Computed values

When La2Rh2In in P4/mbm is calculated with r2SCAN, the elastic tensor component C11 is 112 GPa, the elastic tensor component C12 is 74.0 GPa, the elastic tensor component C13 is 70.3 GPa, the elastic tensor component C33 is 119 GPa, the elastic tensor component C44 is 30.5 GPa and the elastic tensor component C66 is 29.3 GPa.

We ran r2SCAN on Zr5N2 in C2/c and found that its elastic tensor component C44 is 102 GPa, its elastic tensor component C55 is 81.2 GPa, its elastic tensor component C66 is 76.8 GPa, its elastic tensor component C15 is -1.3 GPa, its elastic tensor component C25 is 10.8 GPa and its elastic tensor component C35 is -17.6 GPa.

We ran r2SCAN on V5Se4S4 in C2/m, monoclinic and found that its elastic tensor component C46 is 6.6 GPa.

We ran r2SCAN on Ag2CdO4 in I41/a, tetragonal and found that its elastic tensor component C11 is 184 GPa, its elastic tensor component C12 is 85.9 GPa, its elastic tensor component C13 is 89.1 GPa, its elastic tensor component C33 is 216 GPa, its elastic tensor component C44 is 45.4 GPa and its elastic tensor component C66 is 37.6 GPa.

We ran r2SCAN on cubic perovskite PbHfO3 and found that its elastic tensor component C11 is 348 GPa, its elastic tensor component C12 is 94.3 GPa and its elastic tensor component C44 is 76.6 GPa.

When SmTl in P4/mmm, tetragonal is calculated with r2SCAN, the elastic tensor component C11 is 63.7 GPa, the elastic tensor component C12 is 55.9 GPa, the elastic tensor component C13 is 56.0 GPa, the elastic tensor component C33 is 77.1 GPa, the elastic tensor component C44 is 38.3 GPa and the elastic tensor component C66 is 35.0 GPa.

We ran r2SCAN on Fe2AsTe3 in Pm, monoclinic and found that its elastic tensor component C46 is 1.1 GPa.

We ran r2SCAN on Zn2Ga5Al4 in P-1, triclinic and found that its elastic tensor component C11 is 92.3 GPa, its elastic tensor component C12 is 66.3 GPa, its elastic tensor component C13 is 73.5 GPa, its elastic tensor component C22 is 86.2 GPa, its elastic tensor component C23 is 55.4 GPa and its elastic tensor component C33 is 87.8 GPa.

When LiAsF6·H2O in Imma, orthorhombic is calculated with r2SCAN, the elastic tensor component C44 is 16.4 GPa, the elastic tensor component C55 is 15.4 GPa and the elastic tensor component C66 is 20.2 GPa.

When Y4SiSbTe2 in P2/m, monoclinic is calculated with r²SCAN+rVV10, the elastic tensor component C44 is 56.3 GPa, the elastic tensor component C55 is 53.4 GPa, the elastic tensor component C66 is 43.7 GPa, the elastic tensor component C15 is -16.4 GPa, the elastic tensor component C25 is 18.8 GPa and the elastic tensor component C35 is 0.8 GPa.

We ran r2SCAN on RbIn(SeO3)2 in Pnma and found that its elastic tensor component C11 is 54.7 GPa, its elastic tensor component C12 is 32.1 GPa, its elastic tensor component C13 is 22.7 GPa, its elastic tensor component C22 is 133 GPa, its elastic tensor component C23 is 23.2 GPa and its elastic tensor component C33 is 31.8 GPa.

We ran r2SCAN on Sr2GeN2 in Cmce, orthorhombic and found that its elastic tensor component C44 is 40.5 GPa, its elastic tensor component C55 is 25.8 GPa and its elastic tensor component C66 is 41.9 GPa.